{"compound": "Ba–Ba pair (neutral atoms, isolated)", "system": "most stable electronic state found, E = 0 for the dissociated atoms", "method": "scalar-relativistic r2SCAN", "remark": "not checked against measurements", "interaction energy (1.4 Å apart) [eV]": 92.75, "interaction energy (1.5 Å apart) [eV]": 67.24, "interaction energy (1.6 Å apart) [eV]": 48.23, "interaction energy (1.8 Å apart) [eV]": 24.87, "interaction energy (2 Å apart) [eV]": 12.62, "interaction energy (2.2 Å apart) [eV]": 6.079}
{"compound": "aqueous half-reaction [Sn(H2PO4)(OH)3(H2O)2] + 2 H⁺ + 2 e⁻ ⇌ [Sn(HPO4)(H2O)3] + 2 H2O", "system": "ligand, in any protonation state: phosphate", "method": "PBE0-D3(BJ)/SMD//B3LYP-D4 with no outer waters", "remark": "the same calculation in ωB97M-V/SMD missed its lab check; the method's mean absolute error on like measurements is 0.38 V", "standard reduction potential vs SHE [V]": 0.42}
{"compound": "borophosphosilicate glass (BPSG) with 3 B and 2 P atoms per 14 Si atoms (Si28B6P4O75 cell)", "system": "reaction P=O + NH3 → P(NH2)-OH of one molecule with one P=O bond, one typical 1.45 Å bond, attacked P center with r_P–O = 1.45/1.57/1.57/1.60 Å, O of P=O coordinated by 1 P", "method": "r2SCAN on r2SCAN+rVV10 geometries", "remark": "the same calculation in r2SCAN+rVV10 missed its lab check on reaction energies; the glass is a bond-switching model", "reaction energy (from the free gas and the empty glass, negative if favourable) [eV]": 0.92}
{"compound": "dissociative attachment process e + Rh(O)H2 → H⁻ + Rh(O)H in the gas phase", "method": "ωB97M-V//ωB97X-D3(BJ)", "remark": "not checked against measurements", "thermochemical threshold energy at 0 K [eV]": 1.69}
{"compound": "pair of bare Mo(110) and, as its reference, amorphous SiO2 with 4.1 OH/nm²", "system": "initial uptake of tetrakis(ethylmethylamido)hafnium with no inhibitor, precursor gas at 10 Pa", "method": "transition-state theory on optB88-vdW//r2SCAN+rVV10 (no better than guessing on published processes)", "remark": "r2SCAN+rVV10 missed its lab check on sticking probabilities; first steps on ideal surfaces, not a film's selectivity; one patch of a glass that a learned potential made; the slab has a lower form; this approach missed its lab check on selectivity; uptake on Mo(110) may be too high; uptake on SiO2 may be too high", "log10 of the uptake rate on Mo(110) over that on SiO2 (150 °C)": 0.0, "log10 of the uptake rate on Mo(110) over that on SiO2 (250 °C)": 0.0, "log10 of the uptake rate on Mo(110) over that on SiO2 (350 °C)": 0.0}
{"compound": "substitutional C at the Zr site 1.1 Å below the Si-terminated ZrSi2(021) surface", "system": "axes c < a < b, C relaxes off the site", "method": "rev-vdW-DF2", "remark": "this method missed its lab check on pure metals; metastable, as a structure with a displaced host atom lies lower", "substitution energy (C taken from gaseous CH4 minus 2 H2, Zr returned to solid Zr) [eV]": 5.66, "segregation energy (from the like site 4.6 Å deep, negative if this site is favored) [eV]": -0.73}
{"compound": "amorphous Ta2O5 with 4.7 OH per nm²", "system": "reaction Ru(tmm)(CO)3 → Ru(tmm)(CO)2* + CO (Ru(tmm)(CO)3 = tricarbonyl(trimethylenemethane)ruthenium) at a full inhibitor layer of acetylacetone (enol) (bound by Hacac + OH* → C5H7O2* + H2O; 3.1 per nm²), 1.27 nm² cell, gas at 10 Pa", "method": "transition-state theory on ωB97M-V//r2SCAN+rVV10", "remark": "not checked against measurements; an unconfirmed saddle; one patch of a glass that a learned potential made; the slab has a lower form; with estimated vibrations", "Arrhenius activation energy of the reaction from the adsorbed state (250 °C) [eV]": 1.80, "log10 of the rate constant of the reaction from the adsorbed state in s⁻¹ (250 °C)": -4.6, "log10 of the reverse rate constant in s⁻¹ (250 °C)": 7.3, "log10 of the reaction probability per collision (250 °C)": -15.8}
{"compound": "interstitial H in non-crystalline In-Zn oxide of metal ratio In:Zn = 2:1", "system": "sample #4, 168 atoms", "method": "r2SCAN + transition-state theory", "remark": "a learned potential made the glass; the activation energy is too high, to judge by measurements", "activation energy of the defect's diffusivity (charge +1, 100 to 400 °C) [eV]": 1.42, "log10 of the diffusivity's Arrhenius prefactor in cm²/s (charge +1, 100 to 400 °C)": -1.0}
{"compound": "reaction dmpd* + O* → CH3C(CH2)CHC(CH2)CH2* + OH* on Ru(10-15)", "system": "dmpd: 2,4-dimethylpentadienyl", "method": "rev-vdW-DF2", "remark": "this method missed its lab check", "activation barrier from the separately adsorbed reactants [eV]": 1.76}
{"compound": "bare NiSi(010), in the setting Pnma, whose b is the shortest axis", "system": "surface Ni atom (bonded to 4 Si, and to C and Al of the adsorbate; 0.4 Å above the adsorbate-free surface's top heavy atom) beside intact adsorbed AlEt3, coverage 0.89 per nm²", "method": "RPBE ΔSCF on r2SCAN+rVV10 geometries", "remark": "its lab check passed, but had no case like this; the thin slab distorts; the surface is metastable, as it has a lower form; its calibration, in a metal, may not carry over; at best metastable, as a reacted form is lower", "core-level Ni 2p3/2 binding energy (from the Fermi level, calibrated to one measured line) [eV]": 853.17}
{"compound": "tetragonal molybdenum disilicide", "space_group": "#139", "system": "C11b, [100](011) shear, all other σij = 0", "method": "r²SCAN", "remark": "past the first instability in r2SCAN", "volume change (at 17.5% shear strain) [%]": 3.2, "volume change (at 19.2% shear strain) [%]": 3.9, "volume change (at 21% shear strain) [%]": 5.0}
{"compound": "amorphous indium gallium zinc oxide with an atomic ratio of In:Ga:Zn = 1:2:1", "system": "O atom (of a hydroxyl; neighbours Ga at 1.92 Å (which has 4 O), Ga at 1.99 Å (5 O); H at 0.981 Å; 0.98 Å from the defect) at interstitial H (charge +1; as a hydroxyl; nearest metals Ga at 2.4 Å, Ga at 2.4 Å, Ga at 2.7 Å, Ga at 2.8 Å and Ga at 3.2 Å)", "method": "r2SCAN with a full core hole", "remark": "such values missed their lab check; a learned potential made the glass; includes a lasting rearrangement of the glass", "shift of the onset of the O K-edge absorption (relative to the same atom without the defect) [eV]": 0.85, "shift of the centroid of the O K-edge absorption (relative to the same atom without the defect) [eV]": 0.76}